{"formula": "MgSn₂O₃", "sg": "Pmmn, #59", "case": "nanosheet, layer count 1", "xc": "rVV10", "electron affinity [eV]": 2.86}
{"formula": "(100) BeZn₃S₄ surface", "sg": "I-42m, #121", "case": "d_slab = 13.1 Å", "xc": "r2SCAN+rVV10", "electron affinity [eV]": 4.97}
{"formula": "HBiSe₂O₆", "sg": "Cmc2₁, #36", "case": "nanosheet, 2L", "xc": "rVV10", "remark": "doubtful", "electron affinity [eV]": 2.98}
{"formula": "Ga3Al2P4Sb", "sg": "R3m", "case": "(11-20) surface, 7.9 Å film", "xc": "HSE", "electron affinity [eV]": 3.97}
{"formula": "(101) alpha-cristobalite SiO₂ surface", "case": "d_slab = 4.1 Å", "xc": "HISS", "electron affinity [eV]": 1.91, "lab value": "SiO2 (phase not stated): electron affinity 0.9 eV"}
{"formula": "Y2Sc3GaN6", "sg": "C2/m", "case": "(100) surface, 6.9 Å film", "xc": "HSE", "electron affinity [eV]": 1.66}
{"formula": "(001) PbS₂ surface", "sg": "Pnnm, #58", "case": "d_slab = 10.9 Å", "xc": "mTASK", "electron affinity [eV]": 2.67}
{"formula": "(010) Rb₂CaSn₂Se₄ surface", "sg": "C2/m, #12", "case": "d_slab = 4.2 Å", "xc": "GGA-PBEsol", "electron affinity [eV]": 3.35}
{"formula": "Fr2PdH6", "sg": "Fm-3m", "case": "(110) surface, 12.8 Å film", "xc": "r²SCAN", "electron affinity [eV]": 1.51}
{"formula": "(100) BiAlO₃ surface", "sg": "Pnma, #62", "case": "d_slab = 8.1 Å", "xc": "BEEF-vdW", "electron affinity [eV]": 3.29}
{"formula": "SiTe₂", "sg": "P2₁/c, #14", "case": "nanosheet, 2L", "xc": "mTASK", "electron affinity [eV]": 2.94}
{"formula": "BSe", "case": "Al on the B site in a sheet, site fraction 1/32", "xc": "r²SCAN", "electron affinity [eV]": 2.98}
{"formula": "InSbSSe₂", "sg": "P3m1, #156", "case": "nanosheet, 2L", "xc": "HSEsol", "remark": "doubtful", "electron affinity [eV]": 4.38}
{"formula": "RhAsS", "sg": "P213", "case": "(001) surface, 8.6 Å film", "xc": "HSE", "electron affinity [eV]": 4.66}
{"formula": "(010) BaAu₄As₂ surface", "sg": "C2/m, #12", "case": "d_slab = 13.2 Å", "xc": "HSE", "electron affinity [eV]": 3.88}
{"formula": "(010) CuCdAlS₃ surface", "sg": "Cm, #8", "case": "d_slab = 7.6 Å", "xc": "HISS", "electron affinity [eV]": 3.37}